Computed values

| Formula | System | Method | Remark | Result |
|---|---|---|---|---|
| AlEt3 adsorbed on bare CoSi2(111), ending in a Si-Co-Si trilayer | adsorbed as the whole molecule, 0.91 per square nanometre | r²SCAN+rVV10 | at best metastable, as a reacted form is lower in r2SCAN+rVV10 | E_def(surface) 0.78 eV; adsorbate contribution to the deformation energy 2.05 eV; interaction energy between the distorted adsorbate and distorted surface -3.84 eV; Ec^nl contribution to E_ads -0.65 eV |
| SiMe3(OEt) adsorbed on Ru(0001), with a quarter layer of O in hcp hollows (2×2) | coverage 0.99 per nm², intact | r²SCAN+rVV10 | - | E_def(surface) 0.04 eV; adsorbate contribution to the deformation energy 0.09 eV; interaction energy between the distorted adsorbate and distorted surface -1.22 eV; Ec^nl contribution to E_ads -0.68 eV |
| Ge(100)-(2×1) with one Cl on each dimer atom and adsorbed TiCl4 | adsorbed as the whole molecule, 0.78 per square nanometre | r²SCAN+rVV10 | - | E_def(surface) 0.00 eV; adsorbate contribution to the deformation energy 0.00 eV; interaction energy between the distorted adsorbate and distorted surface -0.30 eV; Ec^nl contribution to E_ads -0.22 eV; ΔZPE_ads 0.01 eV; highest harmonic ν̃ of the adsorbate 502 cm^-1 |
| C2H4 on the (001) face of fluorinated monoclinic HfO2 with 7.6 bridging F/nm² | adsorbed as the whole molecule, 0.95 per square nanometre | r²SCAN+rVV10 | one of several forms of this termination; the surface is metastable, as it has a lower form | E_def(surface) 0.13 eV; adsorbate contribution to the deformation energy 0.01 eV; interaction energy between the distorted adsorbate and distorted surface -0.80 eV; Ec^nl contribution to E_ads -0.22 eV; ΔZPE_ads 0.07 eV; highest harmonic ν̃ of the adsorbate 3235 cm^-1 |
| OH on an otherwise clean Cu(100) surface | adsorbed as the whole molecule, 0.99 per square nanometre | r²SCAN+rVV10 | - | E_def(surface) 0.10 eV; adsorbate contribution to the deformation energy 0.01 eV; interaction energy between the distorted adsorbate and distorted surface -3.55 eV; Ec^nl contribution to E_ads -0.13 eV; ΔZPE_ads 0.12 eV; highest harmonic ν̃ of the adsorbate 3722 cm^-1 |
| GaEt3 adsorbed on Si0.5Ge0.5(100)-(2×1), with one Cl on each dimer atom | adsorbed as the whole molecule, 0.82 per square nanometre | r²SCAN+rVV10 | one random arrangement of the alloy; at best metastable, as a reacted form is lower in r2SCAN+rVV10 | E_def(surface) 0.02 eV; adsorbate contribution to the deformation energy 0.04 eV; interaction energy between the distorted adsorbate and distorted surface -0.62 eV; Ec^nl contribution to E_ads -0.39 eV |
| MoF6 adsorbate on a clean RuAl(110) substrate | adsorbed as the whole molecule, 1.00 per square nanometre | r²SCAN+rVV10 | partly dissociated, with a bond stretched by over 18%; at best metastable, as a reacted form is lower in r2SCAN+rVV10 | E_def(surface) 0.82 eV; adsorbate contribution to the deformation energy 6.94 eV; interaction energy between the distorted adsorbate and distorted surface -11.01 eV; Ec^nl contribution to E_ads -0.55 eV |
| HNMe2 adsorbed on bare Ir(111) | coverage 0.98 per nm², intact | r²SCAN+rVV10 | - | E_def(surface) 0.10 eV; adsorbate contribution to the deformation energy 0.05 eV; interaction energy between the distorted adsorbate and distorted surface -1.88 eV; Ec^nl contribution to E_ads -0.43 eV |
| phenol adsorbed on Si(100)-(2×1), with one OH and one H on each dimer, and every OH on the same side of the row | adsorbed as the whole molecule, 0.85 per square nanometre | r²SCAN+rVV10 | - | E_def(surface) 0.07 eV; adsorbate contribution to the deformation energy 0.02 eV; interaction energy between the distorted adsorbate and distorted surface -0.91 eV; Ec^nl contribution to E_ads -0.27 eV |
| SiF4/chlorinated rutile-TiO2(110) (Cl_t 2.6 nm⁻², Cl_br 2.6 nm⁻²) | adsorbed as the whole molecule, 0.87 per square nanometre | r²SCAN+rVV10 | at best metastable, as a reacted form is lower in r2SCAN+rVV10 | E_def(surface) 0.04 eV; adsorbate contribution to the deformation energy 0.03 eV; interaction energy between the distorted adsorbate and distorted surface -0.83 eV; Ec^nl contribution to E_ads -0.35 eV; ΔZPE_ads 0.03 eV; highest harmonic ν̃ of the adsorbate 1059 cm^-1 |
| RuO4 on an otherwise clean W(110) surface | adsorbed as the whole molecule, 0.88 per square nanometre | r²SCAN+rVV10 | partly dissociated, with a bond stretched by over 18%; at best metastable, as a reacted form is lower in r2SCAN+rVV10 | E_def(surface) 0.28 eV; adsorbate contribution to the deformation energy 8.52 eV; interaction energy between the distorted adsorbate and distorted surface -17.00 eV; Ec^nl contribution to E_ads -0.54 eV; ΔZPE_ads -0.02 eV; highest harmonic ν̃ of the adsorbate 977 cm^-1 |
| AlMe3 adsorbed on bare β-Si3N4(0001) | coverage 0.67 per nm², intact | r²SCAN+rVV10 | the surface is metastable, as it has a lower form; at best metastable, as a reacted form is lower in r2SCAN+rVV10 | E_def(surface) 1.16 eV; adsorbate contribution to the deformation energy 2.57 eV; interaction energy between the distorted adsorbate and distorted surface -6.71 eV; Ec^nl contribution to E_ads -0.41 eV |
| benzaldehyde adsorbed on amorphous SiO2 with 4.1 OH per nm² | adsorbed as the whole molecule, 0.69 per square nanometre | r²SCAN+rVV10 | one small patch, and a learned potential made the glass; the surface is metastable, as it has a lower form; at best metastable, as a reacted form is lower in r2SCAN+rVV10 | E_def(surface) 0.24 eV; adsorbate contribution to the deformation energy 0.06 eV; interaction energy between the distorted adsorbate and distorted surface -1.64 eV; Ec^nl contribution to E_ads -0.47 eV |
| SiH2Cl2 on clean β-Mo2N(001) | adsorbed as the whole molecule, 0.69 per square nanometre | r²SCAN+rVV10 | the surface is metastable, as it has a lower form; at best metastable, as a reacted form is lower in r2SCAN+rVV10 | E_def(surface) 0.31 eV; adsorbate contribution to the deformation energy 2.29 eV; interaction energy between the distorted adsorbate and distorted surface -4.30 eV; Ec^nl contribution to E_ads -0.48 eV; ΔZPE_ads 0.01 eV; highest harmonic ν̃ of the adsorbate 1596 cm^-1 |
| tricarbonyl(1,3-cyclohexadiene)ruthenium adsorbed on TiN(111), with a full layer of O in the places of the next N, and H on one O in three | adsorbed as the whole molecule, 1.08 per square nanometre | r²SCAN+rVV10 | an idealized termination | E_def(surface) 0.04 eV; adsorbate contribution to the deformation energy 0.06 eV; interaction energy between the distorted adsorbate and distorted surface -0.97 eV; Ec^nl contribution to E_ads -0.55 eV |
| AsH2(tBu) adsorbed on hydroxylated α-Al2O3(0001), with 15.3 bridging OH per nm² | adsorbed as the whole molecule, 0.73 per square nanometre | r²SCAN+rVV10 | - | E_def(surface) 0.02 eV; adsorbate contribution to the deformation energy 0.01 eV; interaction energy between the distorted adsorbate and distorted surface -0.54 eV; Ec^nl contribution to E_ads -0.30 eV |